First-principles data

Crystal, Space group, Functional, Result
Mn2ZrGe2, I4/mmm, LDA, average DOS within approximately ±0.2 eV of the Fermi level 0.505 states/eV per atom; spin polarisation in the vicinity of the Fermi level -8.39 %; largest atomic spin magnetic moment 2.503 μB
Al5GaAsP5, R3, PET-MAD-S 1.6+D3(BJ) (machine-learned potential), ΔHf -0.65 eV per atom